Crystal, Symmetry, Case, Functional, Remark, top zone-centre optical mode [cm⁻¹]
PbGe3, "I-42d, No. 122", -, PET-OMat-S (machine-learned potential), without LO-TO splitting, 246
Zr6InBi, Pm-3, -, PET-MAD-S 1.6 (machine-learned potential), without LO-TO splitting, 207
Be2Si2NAs3, "C2, No. 5", -, SevenNet-l3i5 (machine-learned potential), without LO-TO splitting, 677
CdBe3S3Te, "R3m, No. 160", -, N12, without LO-TO splitting, 595
LaNi4Ag, "F-43m, No. 216", -, DFT-PBEsol, without LO-TO splitting, 279
C10H8Br2Cl2N2Pd, "P-1, No. 2", pressurized to 0.5 GPa, rVV10, without LO-TO splitting, 3143
CrFeNi6, "P4/mmm, No. 123", -, PET-OMat-S (machine-learned potential), without LO-TO splitting, 276
Co3Ag4Cu, "P2/m, No. 10", -, PET-OMat-S (machine-learned potential), without LO-TO splitting, 225